Simulation summary

## Bi₃SbO₂Se₄ [Cm, no. 8]
r2SCAN+D3(BJ)-ATM results
conduction-band effective mass: 0.31 m_0

## InLuK₂O₄ [P2/m, no. 10]
MVS results
conduction-band effective mass: 0.36 m_0

## AlScLa₂O₆ [R3̄, no. 148]
EV93 results
remark: doubtful
conduction-band effective mass: 4.67 m_0

## AuK₂As [Cmcm, no. 63]
AK13 results
conduction-band effective mass: 0.47 m_0